Cu at the (11-21)[1-100] symmetric tilt grain boundary in hcp Ru, substituting on the most open Ru site, one solute atom per 0.84 nm² / r2SCAN (remark: this method missed its lab check) / segregation energy relative to a substitutional site in bulk Ru (negative = favorable segregation): -0.52 eV